{"formula": "intermetallic ZrRhCuIn", "sg": "F-43m", "case": "(110)-oriented surface, 6.8 Å thick", "xc": "WC", "WF [eV]": 3.81}
{"formula": "Sc2CoSi2", "sg": "C2/m", "xc": "r2SCAN", "smallest interatomic separation [Å]": 2.259}
{"formula": "scandium hafnium tantalum carbide Sc₂HfTaC₄", "sg": "P2/m", "case": "neutral scandium antisite on the hafnium site, supercell of 32 atoms", "xc": "r2SCAN", "DOS within ~0.4 eV of E_F [states/eV per atom]": 0.357}
{"formula": "HgGa2Se3Te", "sg": "P1", "case": "neutral Ga vacancy (site 2 of 2), 35-atom cell", "xc": "r2SCAN", "total spin magnetic moment of the cell [Bohr magnetons]": 1, "highest spin magnetic moment among all atomic sites [Bohr magnetons]": 0.304}